Calculated properties

| Formula | Symmetry | System | Theory | Calculated bandgap [eV] |
|---|---|---|---|---|
| Na2TiWO6 | R3 | at 6 GPa | DFT-PBE | 3.8 |